First-principles data

crystal & case & functional & remark & result \\
\hline
β-Si3N4(0001) with surface densities of 6.0 nm⁻² for NH2 and 6.0 nm⁻² for NH & band of the free N-H stretch of hydrogen-bonded NH2 bonded to Hf and Si (the lower in wavenumber of 2 such; one mode per cell) at the reacting site before the step N-H* + N-Hf(NH2)3* → (N)2Hf(NH2)2* + NH3 (earlier: HfCl4 binds at N-H and loses Cl as HCl, then NH3 replaces the grafted group's Cl with NH2, releasing HCl (three times)), cell area 1.5 nm² & rev-vdW-DF2 & - & mean length of the bonds involved in the stretch 1.028 Å \\
α-cristobalite SiO2(101) with 4.9 single silanols per nm² & band of the antisymmetric Hf-Cl stretch of Cl bonded to Hf (one mode per cell) at the reacting site after the step Zn-O-H* + HfCl4 → Zn-O-HfCl3* + HCl (earlier: ZnMe2 binds at O-H and loses Me as CH4, then H2O replaces the grafted group's Me with OH, releasing CH4), 1.6 nm² cell & rev-vdW-DF2 & the product may have lower forms & mean length of the bonds involved in the stretch 2.335 Å \\
otherwise hydrogen-covered silicon (110) face & band of the Si-H stretch of SiH bonded to three Si (mixed with the Ge-H stretch of GeH3 bonded to Si; 3 modes per cell) at the reacting site after the step Ge2H6(g) → GeH3* + GeH3* (at two bonded surface atoms (bare Si and bare Ge)), cell area 1.3 nm² & r2SCAN+rVV10 & the product may have lower forms & mean length of the bonds involved in the stretch 1.492 Å; Cartesian IFC between the bonded atoms in the bond direction 16.0 eV/Å²; contrib. of named motion to band 65 % \\
hydroxylated (-111) face of monoclinic-phase HfO2 with singly coordinated OH at 2.3 nm⁻² and bridging OH at 2.3 nm⁻² & band of the symmetric C-H stretch of CH3 bonded to S (one mode per cell) at the reacting site after the step OH* + MeSO3H → O3SMe* + H2O, cell area 1.3 nm² & GGA-PBEsol & the product may have lower forms & mean length of the bonds involved in the stretch 1.100 Å \\
a-InGaZnO4 surface at a coverage of 6.9 OH/nm² & band of the O-H stretch of OH bonded to Ga and In (2 modes per cell) at the reacting site before the step O-H* + O-AlCl2* → (O)2AlCl* + HCl (earlier: AlCl3 monomer binds at O-H and loses Cl as HCl), cell area 1.2 nm² & GGA-PBEsol & one small patch, and a learned potential made the glass; other bonds also changed, which the equation doesn't show & mean length of the bonds involved in the stretch 0.977 Å \\